DFT results

## amorphous 2:3:1 indium-gallium-zinc oxide, O atom (bonded to 1 In, 1 Ga and 1 Zn; 3.11 Å from the defect) at an O vacancy holding one H (charge +1; as H on metal; the missing O was bonded to 2 In, 1 Ga and 1 Zn; nearest metals Ga at 2.1 Å, In at 2.2 Å, Zn at 2.3 Å, In at 2.9 Å and Ga at 3.5 Å)
r2SCAN results
remark: such values missed their lab check; a learned potential made the glass
quadrupole coupling C_Q of ¹⁷O: 4.69 MHz
field-gradient asymmetry η: 0.33

## amorphous Ga-Zn oxide (Ga:Zn = 2:1), O atom (bonded to 2 Ga and 1 Zn; 3.47 Å from the defect) at interstitial H (charge -1; as a hydroxyl; nearest metals Ga at 2.5 Å, Zn at 2.5 Å, Ga at 2.5 Å, Ga at 2.7 Å and Ga at 2.8 Å)
HSE06 on r2SCAN geometries results
remark: such values missed their lab check; a learned potential made the glass; metals trap two of the electrons
quadrupole coupling C_Q of ¹⁷O: 4.66 MHz